According to DFT-PBE, Mg2ZnO3 [P-6m2] (-1.2% uniaxial strain along [1-100]) (remark: without LO-TO splitting) has a highest zone-center phonon of 567 cm⁻¹.